crystal	case	method	remark	E_B(Ta 4f7/2) (E_F = 0, calibrated to one experimental line) [eV]	Ta 4f7/2 BE shift from the substrate signal [eV]
clean (110) surface of tantalum	surface Ta atom (bonded to H and 10 Ta, and to C and Si of the adsorbate; 0.2 Å above the adsorbate-free surface's top heavy atom) beside reacted SiHMe3 (split into C3H9Si (on Ta) and H (on Ta)), coverage 0.81 per nm²	PBEsol ΔSCF on r2SCAN+rVV10 geometries	its lab check passed, but had no case like this; other products may be lower	22.08	0.52